Calculations on amorphous Si0.51B0.25Zr0.17Ca0.07O1.182N0.415 with r2SCAN with HSE06's shift (remark: a learned potential made the glass) yield a calculated Tauc gap energy ET of 4.344 eV and a n at 633 nm of 1.764.